[r2SCAN+U] V2SiO4 in Pmma: formation energy from the elements = -2.59 eV per atom
[r2SCAN+rVV10] ordered Hg₀.₇₅Zn₀.₂₅S in I4̄2m: density ρ = 6.93 g cm⁻³, energy relative to the most stable decomposition products = 37 meV per atom, cohesive energy Ec = 2.41 eV per atom
[r²SCAN] LaPdSi3 in I4mm, (100) surface: surface energy σ = 1.06 J/m²
[r²SCAN] MgTi(PO₄)₂ in C2/m, (001) slab: surface energy σ = 0.76 J/m²
[Ziman's formula (on r2SCAN's electron-phonon coupling, with PBEsol's spin-orbit correction)] Hf2B2N in P63/mmc, spin-orbit: if heavy: temperature coefficient of the phonon-limited resistivity at 300 K (r2SCAN, with any spin-orbit correction) = 0.442 % per K
[GGA-PBEsol] Ra₈Hg₄Sn₃Bi in Pm3̄m, (321) slab: surface energy σ = 0.49 J/m²
[HSE06] Pr2TaNbO8 in C2 (remark: 4f levels left out): theoretical minimum direct band gap = 5.57 eV
[Boltzmann equation in r2SCAN] AgInSiTe4 in I-4, temperature: 300: average κL at 300 K (BTE, r2SCAN) = 2.09 W m-1 K-1, 300 K lattice thermal conductivity (LTC) in the lowest-κ direction from r2SCAN Boltzmann transport calculations = 1.97 W m-1 K-1, max/min LTC anisotropy at 300 K (DFT-r2SCAN + BTE) = 1.09, average phonon linewidth-to-frequency ratio at 300 K from the Boltzmann transport equation with r2SCAN = 1.63 %, r2SCAN BTE coherent share of κ_lat at 300 K = 2.10 %
[LDA] Ba₃P in C2/m: V/N = 47.7 Å3/atom
[r²SCAN] PrOs4Si2 in Cmmm, (010) surface: work function Φ = 2.77 eV
[r2SCAN+rVV10] Tb₄FeCr₃O₁₂ in P1̄, (11̄2) slab (remark: 4f levels left out): valence band maximum below the vacuum level = 5.17 eV
[r²SCAN] FeCoPt in I4mm, (103) slab: surface energy σ = 2.05 J/m²
[TASK] ZrTi₄Sn₃O₁₆ in Pc: TASK-calculated energy separation between the lowest direct gap and the fundamental gap = 0.00 eV
[r²SCAN] TlPdTe in Pnma: formation energy from the elements = -0.29 eV per atom
[r²SCAN] CdScInO₄ in Pnma: shear modulus μ = 56 GPa, modulus of elasticity = 152 GPa
[HSE06] Sr₃BP₃ in P6₃/m: frequency of the highest optical mode at Γ calculated with the HSE06 hybrid functional, neglecting LO–TO splitting = 631 cm-1, band strength A of the most intense infrared absorption with the HSE06 hybrid functional = 1579 km/mol per formula unit, total IR intensity per unit volume (HSE06) = 18.54 km/mol per Å³, fraction of the total IR intensity in the strongest line (HSE06) = 45 %, position of the strongest IR peak (HSE06) = 631 cm-1
[r²SCAN] Ag₂AlBO₄ in I4̄: r2SCAN-BTE phonon thermal conductivity at 300 K, maximised over all directions = 3.12 W m-1 K-1
[DD-r2SCANH with spin-orbit coupling] MgAl₂GeN₄ in Pmn2₁: DD-r2SCANH minimum direct gap minus fundamental gap = 0.00 eV
[r²SCAN] aluminum orthoborate in C2/m: electronic dielectric permittivity εel (r2SCAN meta-GGA) = 3.08
[r2SCAN+rVV10] cubic lithium bismuthide: B0 = 31 GPa
[r2SCAN+rVV10] KBaHgAs in F4̄3m: B0 = 31 GPa
[r²SCAN] HfTa2ReOsB2 in Amm2: B0 = 285 GPa
[r2SCAN+U] Ta2W2O11 in C2/m: magnetic moment per atom = 0.00 μB per atom
[r²SCAN] BaZn₃GeN₄ in Cm: theoretical bandgap = 1.32 eV